DFT results

isolated slab with 5 metal-atom layers built from bulk Fm-3m HfO2 in the (111) orientation, at -1.5% biaxial strain, bare, held to its symmetry; r2SCAN+rVV10 (remark: not checked against measurements; keeps its phase only while its symmetry is held); surface stress f along the 7.02 Å cell axis (f > 0 for tension) 6.31 N/m; surface stress perpendicular to the 7.02 Å cell edge (tensile positive) 6.30 N/m; magnitude of the surface stress f_xy (x along the 7.02 Å cell edge) 0.01 N/m